Simulation summary

DFT (PBEsol) gives a neutral O vacancy (VO) (next to 1 W) in WO3 (No. 129) (32 atoms/cell) a largest host-atom relaxation distance of 0.349 Å.
r2SCAN meta-GGA gives a neutral native Ga interstitial (Ga_i) in GaBPAs (No. 156) (36 atoms/cell) a largest host-atom relaxation distance of 1.394 Å.
r2SCAN meta-GGA predicts that a neutral H interstitial defect (H_i) in B2 CaTl (32 atoms/cell) has a largest host-atom relaxation distance of 0.286 Å.
DFT (PBE) gives a neutral native Ir interstitial (Ir_i) in Rb2IrF6 (No. 164) (27 atoms/cell) a largest host-atom relaxation distance of 1.644 Å.
DFT (PBEsol) gives a neutral native Te interstitial (Te_i) in MnTe (No. 164) (36 atoms/cell) a largest host-atom relaxation distance of 2.309 Å.
DFT (PBEsol) predicts that a neutral H interstitial defect (H_i) in InGaAl2Se6 (No. 146) (30 atoms/cell) has a largest host-atom relaxation distance of 0.416 Å.
PBE+D3(BJ) gives a neutral native S interstitial (S_i) in BiSb3S3Te3 (No. 8) (30 atoms/cell) a largest host-atom relaxation distance of 0.903 Å.
DFT (PBEsol) predicts that a neutral native H interstitial (H_i) in RbMgHBr2 (No. 47) (30 atoms/cell) has a largest host-atom relaxation distance of 0.425 Å.
DFT (PBEsol) gives a neutral O interstitial in MgZnO2 (R3m) (28-atom cell) a largest host-atom relaxation distance of 0.741 Å.
DFT (PBEsol) gives a neutral native Bi interstitial (Bi_i) in Cs2NaBiF6 (No. 123) (30 atoms/cell) a largest host-atom relaxation distance of 0.581 Å.
DFT (PBE) predicts that a neutral H interstitial defect (H_i) in In2NAs (No. 160) (28-atom supercell, -2% in-plane biaxial strain, (0001)-oriented in the ordered crystal's frame) has a largest host-atom relaxation distance of 0.616 Å.
DFT (PBE) predicts that a neutral O interstitial defect (O_i) in CrMoCN (No. 25) (32 atoms/cell) has a largest host-atom relaxation distance of 0.595 Å.
DFT (PBEsol) predicts that a neutral H interstitial defect (H_i) in ThAu (No. 63) ((001)-oriented, in-plane biaxial strain of +1.5%, supercell size 24 atoms) has a largest host-atom relaxation distance of 0.132 Å.
DFT (PBEsol) gives a neutral H interstitial in In2AlSb2As (P3m1) (24-atom cell) a largest host-atom relaxation distance of 0.552 Å.
r2SCAN meta-GGA gives a neutral native C interstitial (C_i) in Hf3CN2 (No. 11) (24 atoms/cell) a largest host-atom relaxation distance of 1.296 Å.
DFT (PBEsol) predicts that a neutral N interstitial defect (N_i) in Mo2GaC MAX phase (32 atoms/cell) has a largest host-atom relaxation distance of 0.196 Å.
r2SCAN meta-GGA predicts that a neutral native Se interstitial (Se_i) in CdZn5Se5Te (No. 8) (36 atoms/cell) has a largest host-atom relaxation distance of 1.049 Å.
r2SCAN meta-GGA predicts that a neutral H interstitial in Sn3GeO8 (Pmmm) (24-atom cell) has a largest host-atom relaxation distance of 0.260 Å.
DFT (PBE) gives a neutral Cu interstitial defect (Cu_i) in Zn3SSe2 (No. 156) (24 atoms/cell) a largest host-atom relaxation distance of 0.189 Å.
PBE+D3(BJ) gives a neutral H interstitial defect (H_i) in InGaS2 (No. 187) (32 atoms/cell) a largest host-atom relaxation distance of 0.285 Å.
DFT-LDA gives a neutral H interstitial defect (H_i) in MnRhP4 (No. 10) (24 atoms/cell) a largest host-atom relaxation distance of 0.104 Å.
DFT (PBEsol) predicts that a neutral Li interstitial defect (Li_i) in SiGe (No. 6) (32 atoms/cell) has a largest host-atom relaxation distance of 0.092 Å.
DFT (PBEsol) gives a neutral Li interstitial defect (Li_i) in cassiterite (SnO2) (24 atoms/cell) a largest host-atom relaxation distance of 0.122 Å.
rev-vdW-DF2 predicts that a neutral Cu interstitial defect (Cu_i) in MoSeTe (No. 164) (24 atoms/cell) has a largest host-atom relaxation distance of 0.099 Å.